{"formula": "L12 TiZn3", "sg": "Pm-3m", "xc": "LDA+SOC", "near-Fermi-level density of states (DOS, window half-width ≈ 0.2 eV) [states/eV per atom]": 0.773, "⟨vF⟩ [10⁵ m/s]": 3.611}